[DFT-r2SCAN] Rh in Fm-3m, Co substituting for Rh, 1 in 27: N(E) within ~0.4 eV of EF = 1.336 states/eV per atom, spin polarisation of the electronic states near the Fermi level = 4.76 %, net magnetic moment of the simulation cell (spin only) = 3.581 Bohr magnetons, largest on-site spin moment = 2.204 Bohr magnetons
[rMS-RPBEl] Co₂PtNi₉ in P4/mmm, No. 123, Cu_Ni (site 1 of 4), 11.1% Cu: N(E) within ~0.4 eV of EF = 1.091 states/eV per atom, spin polarisation of the electronic states near the Fermi level = -65.07 %, net magnetic moment of the simulation cell (spin only) = 9.333 Bohr magnetons, largest on-site spin moment = 1.904 Bohr magnetons
[DFT-HSE06] Hf₃Zr₂N₄ in C2/m, No. 12: N(E) within ~0.4 eV of EF = 0.314 states/eV per atom
[HSE06+D3(BJ)] V₂Te in P4/nmm, No. 129, N_Te, 1 in 8: N(E) within ~0.4 eV of EF = 0.465 states/eV per atom
[WC] Ni9Hf7Ti2 in Cm: N(E) within ~0.4 eV of EF = 0.994 states/eV per atom
[HSE12] Ti₂Ni₂Zn₃ in R3̄m, No. 166: N(E) within ~0.4 eV of EF = 0.310 states/eV per atom
[OFR2] Mg₄Pd₅Bi₄ in R3m, No. 160, Mgᵢ×, 52-atom cell: N(E) within ~0.4 eV of EF = 0.341 states/eV per atom
[DFT-HSE06] La₆CoZn₂ in P6̄2m, No. 189, Cd_Zn, 1 in 6: N(E) within ~0.4 eV of EF = 0.970 states/eV per atom
[BEEF-vdW] Co₂NiAg in P4/mmm, No. 123, Pd_Ni, 1 in 8: N(E) within ~0.4 eV of EF = 1.277 states/eV per atom, spin polarisation of the electronic states near the Fermi level = -78.45 %, net magnetic moment of the simulation cell (spin only) = 31.54 Bohr magnetons, largest on-site spin moment = 1.764 Bohr magnetons
[DFT-r2SCAN] CdPd₃O₄ in Pm3̄n, No. 223, V_Pd×, 32-atom cell: N(E) within ~0.4 eV of EF = 0.255 states/eV per atom
[TPSS] NbMoN₂ in P6₃/mmc, No. 194, F_N, 25% F: N(E) within ~0.4 eV of EF = 0.383 states/eV per atom
[r²SCAN-L] TiNbWAl₅ in P4/mmm, No. 123: N(E) within ~0.4 eV of EF = 0.551 states/eV per atom